Computed values

| compound | symmetry | system | method | remark | result |
|---|---|---|---|---|---|
| NiGe | Pnma | MnP-type, b < a < c, uniaxial tension along [010], all other stress components relaxed | r2SCAN meta-GGA | not checked against measurements | critical engineering strain εc at peak tensile stress 11.9 % |
| Si0.5Ge0.5(100), with OH on each dimer's Si and H on its Ge, on alternate sides of the row | - | F atom (in F4S, which has no bond to the surface; bonded to S; accepting an H bond from O; one of 2 alike) of reacted SF6 (split into F4S (with no bond to the surface) and 2 × F (on Si)), coverage 0.82 per nm² | r2SCAN ΔSCF on r2SCAN+rVV10 geometries | not checked against measurements; one random arrangement of the alloy; other products may be lower; less sure, as electrons probably drifted into a level that the hole pulls down | F 1s binding energy shift relative to F bonded to S in gas-phase SF6 -4.87 eV; screening contribution to the F 1s binding energy shift with respect to F bound to S in gaseous SF6 -2.72 eV |
| hexagonal BN | - | nearest-neighbor Mg(B)–Mg(B) pair, at the measured lattice, charge -1, spin 1/2, about C1 symmetry, nucleus: N with 1 B at 1.38 Å and 2 Mg at 1.92 to 2.00 Å, with the most spin | HSE06 hybrid DFT | this charge is never the stable one | ¹⁴N Fermi contact hyperfine constant 30.7 MHz; ¹⁴N dipolar HFCC A_dip (A∥ = A_iso + 2A_dip) 38.8 MHz; quadrupolar coupling constant CQ for nitrogen-14 4.39 MHz; electric field gradient asymmetry parameter 0.35; N↑ − N↓ in the atom's Voronoi cell 0.792 electrons; l = 0 projected spin population in the atom's PAW sphere 0.021 electrons |
| clean Cu2O(111) surface | - | C atom (in C5HF6O2; bonded to O and 2 C; one of 2 alike) of reacted hexafluoroacetylacetone (enol) (split into C5HF6O2 (on Cu) and H (on O)), areal coverage of 0.81 per square nanometer | r2SCAN ΔSCF on r2SCAN+rVV10 geometries | not checked against measurements; another termination may be more stable; the surface is metastable, as it has a lower form; includes a rearrangement of the slab; other products may be lower; less sure, as electrons probably drifted into a level that the hole pulls down | core-level C 1s binding-energy shift (relative to C bonded to O and 2 C in gaseous Hhfac, a mean over 2 such atoms) -3.03 eV; final-state (screening) part of the C 1s shift (relative to C bonded to O and 2 C in gaseous Hhfac, a mean over 2 such atoms) -3.13 eV |
| β-Si3N4 | P63/m | nearest-neighbor Al(Si)–Si(N) pair, on N bonded to 3 Si at 1.73 Å on average, magnetization 1 μB per cell at charge +1 and 0 μB per cell at charge 0 | r2SCAN meta-GGA | one charge is never the lowest (negative U); the pair isn't bound at some charges; such values missed their lab check | Franck–Condon shift dFC in charge state +1, from the geometry of charge state 0 0.82 eV; Huang–Rhys factor in charge state +1, starting from the geometry of charge state 0 19; effective phonon energy ħΩ in charge state +1, along the +1/0 configuration coordinate 35 meV; Franck–Condon shift dFC in charge state 0, from the geometry of charge state +1 1.06 eV; Huang–Rhys factor in charge state 0, starting from the geometry of charge state +1 19; effective phonon energy ħΩ in charge state 0, along the +1/0 configuration coordinate 49 meV |
| fluorinated anatase TiO2(101), with 5.2 terminal F and 5.2 bridging F per nm², after adsorbing 6.9 HF per nm² | - | removal of one surface atom as H2O(g), surface unit cell of 1.16 nm² | RPBE//r2SCAN+rVV10 | not checked against measurements; a rebuilt layer, which a real surface needn't reach; an upper bound | removal energy at the easiest site found, with any ligands taken from the surface 0.43 eV |
| an extra Ti atom in amorphous HfO2 | - | charge +1, Fermi level at mid-gap, mean over cells' lowest sites | HSE06 on r2SCAN geometries | not checked against measurements; a learned potential made the glass; an electronic state is unsure; the glass settled further in some cells; charge or spin leaves the guest in some cells; this method may prefer other sites | solution energy relative to an isolated Ti atom -5.30 eV |
| cleavage of CCCC(CF2)O* into CCCC(CF)O* and F* on the Al/Cu-terminated (101) surface of θ-phase CuAl2 | - | - | harmonic transition-state theory on r2SCAN+rVV10//rev-vdW-DF2 | the same calculation in rev-vdW-DF2 missed its lab check on barriers; the surface itself rearranges | log10 of the rate constant of the forward reaction in s⁻¹ at 200 °C 9.7; log10 of the rate constant of the forward reaction in s⁻¹ at 300 °C 10.2; log10 of the rate constant of the forward reaction in s⁻¹ at 400 °C 10.5; log10 of the reverse reaction rate per site in s⁻¹ at unit coverages and 300 °C -3.3 |
| TaN | P-6m2 | Li on Ta's site, rich limits set by the pure elements or spontaneous vacancies, ignoring other compounds | optB86b-vdW on r2SCAN geometries | not checked against measurements; a structure wasn't relaxed in its final electronic state | solution energy of Li under Ta-rich conditions, relative to bulk Li 2.25 eV; solution energy of Li under N-rich conditions, relative to bulk Li -0.41 eV |
| wurtzite AlN with Mg on 12.5% of the cation sites and Hf on 12.5% of the cation sites, with the dopants filling adjacent basal planes in turn | - | stress-free, Al36Mg6Hf6N48 cell, uniform polarization reversal through the layered hexagonal structure | r2SCAN meta-GGA | not checked against measurements | polarization switching barrier 177.9 meV per formula unit; ΔE(reversed − initial), same dopant site occupancy 0.0 meV per formula unit; spontaneous polarisation along c, taken as half the switched charge 127.2 μC cm⁻² |
| amorphous In-Ga-Zn oxide (In:Ga:Zn = 4:1:1) | - | O atom (bonded to 3 In; 3.10 Å from the defect) at an O vacancy holding one H (charge +1; as H on metal; the missing O was bonded to 4 In; nearest metals In at 2.1 Å, In at 2.3 Å, In at 2.5 Å, In at 2.6 Å and Ga at 3.3 Å) | HSE06 on r2SCAN geometries | such values missed their lab check; a learned potential made the glass | ¹⁷O NMR quadrupolar coupling parameter C_Q 6.42 MHz |
| amorphous SiO2 with 4.1 OH/nm² | - | band of the bend of OH bonded to Si (the highest in wavenumber of 3 such; one mode per cell) at the reacting site after the step (O)2Hf(NEtMe)2* + H2O → (O)2Hf(NEtMe)(OH)* + HNEtMe (earlier: Hf(NEtMe)4 binds at O-H and loses NEtMe as HNEtMe, then the grafted group loses NEtMe as HNEtMe to another O-H), 1.5 nm² supercell | rev-vdW-DF2 | such values missed their lab check in r2SCAN+rVV10; one small patch, and a learned potential made the glass; the product may have lower forms | harmonic frequency 1122 cm-1 |